Computed values

Formula  Space group  System  Theory  Remark  Result  observed
Ca2Pb3As3O12Br  P63/m  -  DFT (PBEsol)  -  average volume per atom 15.5 Å³/atom  -
Ag2SiS3  Cmc21  (100) surface, 11.4 Å film  r2SCAN meta-GGA  -  ionization energy 6.00 eV  -
HfTiZr₄Ga₄  P4/m, tetragonal  -  r2SCAN meta-GGA  -  bulk modulus B0 121 GPa  -
Zr₃N₄  R-3m, rhombohedral  P_N defect (3-fold site), 1 out of 28  DFT (PBEsol)  -  substitutional energy 1.94 eV  -
CsK₂At₃  P-3m1, trigonal  (10-10)-oriented surface, 9.0 Å slab  r2SCAN meta-GGA  -  ionization energy 4.67 eV  -
orthorhombic CrB  -  -  HSE06 hybrid DFT  -  calculated E_gap 0.00 eV  band gap 0 eV (orthorhombic, Bf type, metallic, no gap)
ZrTaAu₈  Cmmm, orthorhombic  -  r²SCAN+D3(BJ)-ATM  -  average volume per atom 17.8 Å³/atom  -
ScCuOS  P4/nmm, tetragonal  -  sX-LDA  -  calculated E_gap 2.86 eV  -
SrCaNI  R3m, rhombohedral  Sc_Ca defect, 1 out of 7  r²SCAN+D3(BJ)  doubtful: the moment doesn't fit the electron count, so bands are partly filled on this k-mesh  calculated max. energy gap near EF 2.366 eV; calculated energy of the lowest unoccupied state relative to the highest occupied state 0.000 eV  -
CsInBr₃  R-3, rhombohedral  Ge_In defect (site 1 of 2), 1 out of 6  DFT (PBEsol)  -  substitutional energy 0.84 eV  -
TaPd9Sb2  P4/mmm  neutral Ta-on-Sb antisite, 24-atom cell  r²SCAN-L  -  N(E) within ~0.4 eV of EF 0.550 states/eV per atom  -
WTiO₄  -  (110)-oriented film, ~7 Å thick ({100} of the parent tetragonal lattice), outermost O replaced by Se  HSE06 hybrid DFT  doubtful: this k-mesh is coarse for a metal  ionization energy 5.72 eV  -
Ag₄Hg₂SiGeS₂Te₆  Cm, monoclinic  -  PET-OMat-S (machine-learned potential)  -  shear modulus (VRH average) 11.25 GPa; E_Hill 29.44 GPa; Γ-point frequency of the computational cell's topmost phonon branch 500.4 cm-1; energy of mixing ΔE_mix (reference states: Ag₂HgGeSTe₃ and Ag₂HgSiSTe₃, both in space group Cm) 0.107 meV/atom; Poisson's ratio from the Hill-averaged bulk and shear moduli 0.308; vL (polycrystal) 2.609 km s⁻¹  -
CaPdSeO₆  P312, trigonal  -  DFT (PBEsol)  -  c33 129.3 GPa; c44 46.74 GPa; Poisson's ratio from the Hill-averaged bulk and shear moduli 0.290; vL (polycrystal) 6.255 km s⁻¹; polycrystalline shear wave velocity 3.399 km s⁻¹; elastic Debye temperature θD 492.8 K  -
TiCuSb  I4/mmm, tetragonal  (001)-oriented surface, 13.4 Å slab  r²SCAN+SOC  -  N(E) within ~0.2 eV of EF 0.666 states/eV per atom  -
PdNiF₆  R-3, rhombohedral  Pt_Ni defect, 1 out of 4  DFT (PBEsol)  -  total magnetic moment per cell 4 Bohr magnetons; highest spin magnetic moment among all atomic sites 1.567 Bohr magnetons  -
A15 V₃Al  -  -  PBEsol+DMFT  -  maximum long-time d-shell magnetic moment in the paramagnetic phase 0.467 Bohr magnetons; largest instantaneous d-shell magnetic moment 1.949 Bohr magnetons  -
Ag₅Cu₄  Fmmm, orthorhombic  (010)-oriented surface, 6.1 Å slab  r2SCAN meta-GGA  doubtful  N(E) within ~0.2 eV of EF 0.372 states/eV per atom  -
Na₃HgF₆  R3, rhombohedral  -  DFT-LDA  doubtful: the average over energy may be far from the value at the Fermi level itself, and can even change the other way  N(E) within ~0.4 eV of EF 0.551 states/eV per atom  -
Rh₅Co₈Ni₃  P3m1, trigonal  -  DFT-LDA  -  N(E) within ~0.4 eV of EF 1.306 states/eV per atom; spin polarization near the Fermi level -23.75 %; highest spin magnetic moment among all atomic sites 1.760 Bohr magnetons  -
ScRu₄Sn₃  I4/mmm, tetragonal  (100)-oriented surface, 11.2 Å slab  SOGGA  -  N(E) within ~0.2 eV of EF 0.665 states/eV per atom  -
Ba9In4  P-1  neutral Ba vacancy (3-fold site), 26-atom cell  HSE06 hybrid DFT  -  N(E) within ~0.4 eV of EF 0.991 states/eV per atom  -
VRh₂  Pnma, orthorhombic  (010)-oriented surface, 8.1 Å slab  r2SCAN meta-GGA  -  surface energy 2.42 J/m2  -
Cs₂Au₂SnS₄  C2/c, monoclinic  Ga_Sn defect, 1 out of 4  DFT (PBEsol)  doubtful: this method may have relaxed the cell to another structure than the given one  highest spin magnetic moment among all atomic sites 0.100 Bohr magnetons  -
RuZnO₄  P2/c, monoclinic  (001)-oriented surface, 7.5 Å slab  r2SCAN meta-GGA  -  ionization energy 6.42 eV  -
YFeSi  P4/nmm, tetragonal  Zr_Y defect, 1 out of 8  r2SCAN meta-GGA  -  N(E) within ~0.4 eV of EF 0.764 states/eV per atom  -
InGa₂AlAs₄  I-4, tetragonal  neutral Al_In defect, 32-atom simulation cell, with respect to the elemental phases  r²SCAN+D3(BJ)-ATM  -  energy of formation -0.43 eV  -
MnHfF₆  Fm-3m, cubic  -  PBEsol+U  -  highest spin magnetic moment among all atomic sites 4.708 Bohr magnetons  -
WGeSi  Fmm2, orthorhombic  As_Si defect (site 2 of 3), 1 out of 12  DFT-LDA  doubtful: it includes the strain energy of another functional's geometry  substitutional energy 0.90 eV  -
Y15RuO24  R-3  -  r²SCAN+rVV10  -  highest spin magnetic moment among all atomic sites 0.861 Bohr magnetons  -
ZrTiAg  I4mm, tetragonal  -  v2-sregTM  -  N(E) within ~0.2 eV of EF 0.664 states/eV per atom; Fermi-surface average of vF 3.367 10⁵ m/s  -
Hf₃TiSSe₇  P3m1, trigonal  neutral Ti_Hf defect (site 2 of 3), 36-atom simulation cell, with respect to the elemental phases  r²SCAN+D3(BJ)  -  energy of formation 0.82 eV  -